DFT results

[r2SCAN] ZrRuAl [#63]: electron occupation of the 4d subshell per zirconium atom = 2.9, occupied Zr 4d band center relative to the Fermi level = -2.16 eV, electron occupation of the 4d subshell per ruthenium atom = 7.5, occupied Ru 4d band center relative to the Fermi level = -2.45 eV, electron occupation of the 3p subshell per aluminum atom = 2.2, occupied Al 3p band center relative to the Fermi level = -3.34 eV
[r2SCAN+rVV10] K2CdCl4 [#55]: energy above the convex hull = 13 meV per atom, cohesive energy = 3.15 eV/atom, density = 2.86 g/cc
[r2SCAN shifted to the HSE06 gap] KIrF6 [R-3]: RI at 589 nm (polarization ⊥ c) = 1.09, refractive index along the c axis at 589 nm = 1.19
[r2SCAN] YMn6GaGe5 [#187]: Y-4d N(E_F) per eV per Y atom = 0.57, Mn-3d N(E_F) per eV per Mn atom = 0.75, Ga-4s N(E_F) per eV per Ga atom = 0.043, Ga-4p N(E_F) per eV per Ga atom = 0.17, Ge-4s N(E_F) per eV per Ge atom = 0.027, Ge-4p N(E_F) per eV per Ge atom = 0.25
[r2SCAN] NiCuAl2 [#225]: Drude plasma energy ħΩ_p = 7.23 eV, root mean square (RMS) electron velocity on the Fermi surface = 10.4 ×10⁵ m/s, figure of merit ρ_0λ = 9.86 ×10⁻¹⁶ Ω m²
[r2SCAN] Sr2Pd4CuSb3 [#115]: Sr-4d N(E_F) per eV per Sr atom = 0.40, Pd-4d N(E_F) per eV per Pd atom = 0.33, Cu-3d N(E_F) per eV per Cu atom = 0.12, Sb-5s N(E_F) per eV per Sb atom = 0.042, Sb-5p N(E_F) per eV per Sb atom = 0.57
[r2SCAN] TlRu(SO4)2 [#148]: E(VB) − E(VB−1) in the spin channel of the valence-band maximum = 0.01 eV
[r2SCAN] CaAu6Al [#123]: interband imaginary permittivity ε″ at 0.5 eV = 76, interband imaginary permittivity ε″ at 0.75 eV = 67, interband imaginary permittivity ε″ at 1 eV = 59, interband imaginary permittivity ε″ at 1.25 eV = 29, interband imaginary permittivity ε″ at 1.5 eV = 19, interband imaginary permittivity ε″ at 2 eV = 9.3
[r2SCAN] Co4NiAl5 [#123]: average QTAIM charge of Co = -2.04 e, average QTAIM charge of Ni = -1.80 e, average QTAIM charge of Al = 2.00 e
[r2SCAN] Y2MnCu3Ga4 [#115]: bulk resistivity times mean free path along the axis where the product is largest = 63.2 ×10⁻¹⁶ Ω m²
[r2SCAN] MgZn2Ga2 [I4/mmm]: interband imaginary permittivity ε″ at 3 eV = 25, interband imaginary permittivity ε″ at 5 eV = 3.4
[r2SCAN] Dy2Pd2In [P4/mbm]: NN Pd–Pd separation = 2.78 Å, NN Dy–Pd separation = 2.83 Å, NN Pd–In separation = 3.03 Å
[r2SCAN] MgAl2O4 [#160]: electron density-of-states effective mass = 0.44 mₑ, effective density of states for electrons at T = 300 K = 7.4e+18 per cm³, energy separation to the next conduction band = 0.45 eV, m_h* = 6.8 mₑ, m_h* (DOS) = 12 mₑ, effective density of states for holes at T = 300 K = 1.1e+21 per cm³
[HSE06] K3Zn2NiF9 [#164]: highest Ni on-site moment magnitude within atom-centered spheres = 1.76 Bohr magnetons
[HSE06] Ba2SrBi2 [Cmc21]: calculated band gap = 1.3 eV
[r2SCAN] Sr2YPt4Ga3 [#115]: unscreened plasma energy of the conduction electrons = 3.66 eV, smallest eigenvalue of the unscreened plasma frequency tensor = 2.37 eV, lowest plasmon energy ħω_pl = 12.96 eV, negative of the ratio of the real to the imaginary part of the permittivity at 633 nm = 0.53, opaque-surface solar absorptance α_sol = 42 %, T_vis of a 10 nm film = 40 %
[r2SCAN] Hf2Zr3Fe2 [C2/m]: bulk resistivity times mean free path along the axis where the product is largest = 27.9 ×10⁻¹⁶ Ω m²
[HSE06] RbGdBeS3 [#63]: calculated band gap = 3.5 eV
[r2SCAN] Sc2Ni2Cu [C2/c]: V_zz at the Sc nucleus = 1.87 ×10²¹ V/m², asymmetry parameter of the electric field gradient at Sc = 0.26, Sc quadrupolar coupling magnitude = 9.96 MHz, max. NQR freq. (Sc) = 2.12 MHz, V_zz at the Ni nucleus = 5.31 ×10²¹ V/m², asymmetry parameter of the electric field gradient at Ni = 0.59
[r2SCAN] Sc3PdGa3Si2 [P-62m]: V_zz at the Sc nucleus = -0.98 ×10²¹ V/m², asymmetry parameter of the electric field gradient at Sc = 0.02, Sc quadrupolar coupling magnitude = 5.24 MHz, max. NQR freq. (Sc) = 1.12 MHz, V_zz at the Pd nucleus = 0.76 ×10²¹ V/m², asymmetry parameter of the electric field gradient at Pd = 0.00
[r2SCAN] Sc3PdS [Cmcm]: real part ε_1 of the complex permittivity for 633 nm light = -3.2, imaginary part of the relative permittivity at 633 nm = 11
[r2SCAN] Mg4PtCu2 [#166]: hyperbolic spectral bandwidth Δ(ħω) = 0.00 eV, mean imaginary part of the interband dielectric function from 800 to 2500 nm = 33
[r2SCAN] TbCoSn2 [P-1]: E_form = -0.4 eV/atom
[HSE06] SrI2 [#62]: calculated band gap = 4.7 eV
[r2SCAN+rVV10] SrMnSb2 [#129]: real part ε_1 of the complex permittivity for 633 nm light = 3.3, imaginary part of the relative permittivity at 633 nm = 7.5
[r2SCAN] SrPaF6 [#225]: energy separation between the spin-up and spin-down valence band maxima = 5.66 eV, spin splitting between the conduction band edges = 0.03 eV
[r2SCAN] Co6NiRh [P-6m2]: magnetic moment at the Ni site = 0.76 Bohr magnetons, magnetic moment at the Rh site = 0.72 Bohr magnetons
[r2SCAN+rVV10] C22H30N12O8Zn [#2]: V_zz at the Zn nucleus = -5.76 ×10²¹ V/m², asymmetry parameter of the electric field gradient at Zn = 0.74, Zn quadrupolar coupling magnitude = 17.0 MHz, max. NQR freq. (Zn) = 4.69 MHz
[r2SCAN] Sr2Cu4Ga3Al [#115]: Al quadrupolar coupling magnitude = 4.87 MHz, max. NQR freq. (Al) = 1.46 MHz
[r2SCAN] Sr3Pd20Si6 [#225]: E_form = -0.7 eV/atom
[r2SCAN+rVV10] Ga2SbTe4 [P4/nnc]: electron occupation of the 4s subshell per gallium atom = 1.2, Ga 4s-band center vs. VBM (occupied states) = -6.90 eV, electron occupation of the 4p subshell per gallium atom = 1.9, electron occupation of the 5s subshell per antimony atom = 1.9, Sb 5s-band center vs. VBM (occupied states) = -8.62 eV, electron occupation of the 5p subshell per antimony atom = 2.8
[HSE06] RbBeCmF6 [#11]: calculated direct gap E_g^dir = 7.55 eV, calculated electronic band gap E_g with SOC included = 6.56 eV